Simulation summary

ZrTaC (C2/m, #12); DFT-r2SCAN; average net Bader charge per Zr atom: 1.46 e; average net Bader charge per Ta atom: 0.58 e; average net Bader charge per C atom: -2.04 e
Ca2Ag3F8 (C2/m, #12); DFT-r2SCAN; average net Bader charge per Ag atom: 0.91 e; average net Bader charge per Ca atom: 1.70 e; average net Bader charge per F atom: -0.77 e
Sc3InSe (P21/m, #11); DFT-r2SCAN; average net Bader charge per Sc atom: 1.14 e; average net Bader charge per In atom: -1.72 e; average net Bader charge per Se atom: -1.70 e
Cd(NH3)2F2 (C2/m, #12); r²SCAN+rVV10; average net Bader charge per Cd atom: 1.36 e; average net Bader charge per N atom: -1.20 e; average net Bader charge per H atom: 0.44 e; average net Bader charge per F atom: -0.81 e